nitrogen-doped 3C-SiC (F-43m) with [N_C] = 4.5×10²⁰ cm⁻³ (0.926% of that sublattice), periodic array of neutral dopants, at the undoped r2SCAN lattice, no spin-orbit coupling by DFT (r2SCAN) (remark: the same calculation in HSE06 missed its lab check) => optical effective mass (undoped host with as many electrons in rigid bands) 0.327 m_e, unscreened plasma energy (undoped host with as many electrons in rigid bands) 1.38 eV
Si₃Ge (P-4m2) doped with boron to 2.5×10²⁰ cm⁻³ (0.694% of the silicon sites), ordered alloy, periodic array of neutral dopants, site beside 4 Si, at the undoped r2SCAN lattice, site symmetry -42m, no spin-orbit coupling by LAK on r²SCAN geometries (remark: the same calculation in HSE06 missed its lab check; another form is close in energy, and other methods may prefer it) => optical effective mass (undoped host with as many holes in rigid bands) 0.331 m_e, unscreened plasma energy (undoped host with as many holes in rigid bands) 1.02 eV
heavily phosphorus-doped 4H-SiC (P6_3mc) with 1.56% carbon-site substitution (7.6×10²⁰ cm⁻³), periodic array of neutral dopants, site beside 4 Si (hexagonal), at the undoped r2SCAN lattice, site symmetry 3m, no spin-orbit coupling by HSE06 on r²SCAN geometries (remark: this method missed its lab check; another form is close in energy, and other methods may prefer it) => optical effective mass (undoped host with as many electrons in rigid bands) 0.412 m_e, unscreened plasma energy (undoped host with as many electrons in rigid bands) 1.59 eV
bulk SiGe (F-43m) in which 3.12% of the silicon sites are occupied by phosphorus (impurity density 7.3×10²⁰ cm⁻³), ordered alloy, periodic array of neutral dopants, at the undoped r2SCAN lattice, no spin-orbit coupling by DFT (r2SCAN) (remark: the same calculation in HSE06 missed its lab check) => optical effective mass (undoped host with as many electrons in rigid bands) 0.370 m_e, unscreened plasma energy (undoped host with as many electrons in rigid bands) 1.65 eV